Simulation summary

compound & symmetry & system & theory & result \\
\hline
Ba$_2$N & P4/nmm & - & HSE06 & DOS within ~0.2 eV of E$_F$ 0.359 states/eV per atom \\
ZrHfNiSi3 & Amm2 & fixed ZrTiNiSi3 cell & r²SCAN & DOS within ~0.2 eV of E$_F$ 0.547 states/eV per atom \\
LaZn2P2 & I4/mmm & on the lattice of LaCu2P2 & PBEsol & DOS within ~0.2 eV of E$_F$ 0.354 states/eV per atom; ħω_p (directional average) 5.523 eV; basal-plane Drude plasma energy ħω_p 4.400 eV; ħω_p,c 7.266 eV; ⟨ρλ⟩ (orientational average) 12.51 10⁻¹⁶ Ω m²; in-plane ρλ product 18.85 10⁻¹⁶ Ω m² \\
Al$_2$RuPd & Fm-3m & - & WC & DOS within ~0.2 eV of E$_F$ 0.350 states/eV per atom \\